Calculated properties

[PBEsol+DMFT] Zr2VCr2N5 (R3m, No. 160), with the lattice vectors of Ti2VCr2N5: calculated electronic band gap = 0.00 eV
[HSE06@PBE] HfZrSn2S8 (C2/m, No. 12), biaxially strained by +2.4% in the (001) plane, cell otherwise fixed: calculated electronic band gap = 1.02 eV
[GGA-PBEsol] TiPdAu6 (C2/m, No. 12), +1% [100] uniaxial strain: calculated electronic band gap = 0.00 eV
[GGA-PBEsol] InSbSe4 (C2/m, No. 12), with the lattice vectors of RhSbSe4: calculated electronic band gap = 0.00 eV
[r2SCAN+D4] C14H18Au2Cl4N2 (C2/m), +1.5% biaxial strain in the (001) plane, other dimensions held: calculated electronic band gap = 1.86 eV
[HSE12s+SOC] TaIr3Al2 (P4/mmm, No. 123): calculated electronic band gap = 0.00 eV
[GGA-PBEsol] Ga3InN2As2 (Pm, No. 6): calculated electronic band gap = 0.00 eV
[HSE] PbInAlF6 (P312, No. 149): calculated electronic band gap = 4.09 eV